First-principles data

r2SCAN+rVV10 gives the tungsten vanadium selenide W3VSe8 (P-6m2, hexagonal) (remark: doubtful: it includes the strain energy of another functional's geometry) an energy of formation of -0.7 eV/atom. MACE-MPA-0 (machine-learned potential) gives CoRuAg16 (C2/m) an energy of formation of 0.2 eV/atom. TPSS predicts that SnSi7C2Ge6 (R3m, rhombohedral) (remark: doubtful: it includes the strain energy of another functional's geometry) has an energy of formation of 0.2 eV/atom. PET-MAD-S 1.6 (machine-learned potential) predicts that the barium strontium scandium fluoride BaSrSc2F10 (C2, monoclinic) has an energy of formation of -4.2 eV/atom. HSE predicts that Cu2SiSe2Te (Imm2, orthorhombic) (remark: doubtful: it includes the strain energy of another functional's geometry) has an energy of formation of -0.4 eV/atom. HSE gives the yttrium ruthenium zinc carbide Y2RuZnC (P4/mmm, tetragonal) an energy of formation of -0.5 eV/atom. optPBE-vdW predicts that C5H4N2Se2 (P21/m, monoclinic) has an energy of formation of 0.1 eV/atom. MACE-MPA-0+D3(BJ) (machine-learned potential) gives Mg4Nb2Se9 (P63/m) an energy of formation of -0.9 eV/atom. SevenNet-l3i5 (machine-learned potential) gives Au6PNbS8 (P-4m2, tetragonal) an energy of formation of -0.2 eV/atom. mBEEF gives chalcopyrite AgAlSe2 (I-42d) an energy of formation of -0.7 eV/atom. DFT-LDA gives the tantalum tungsten chromium nitride Ta2W3CrN6 (C2/m, monoclinic) (remark: doubtful: it includes the strain energy of another functional's geometry) an energy of formation of -1.1 eV/atom. GGA-PBEsol predicts that TlMnOSe (P4/nmm, tetragonal) has an energy of formation of -0.5 eV/atom.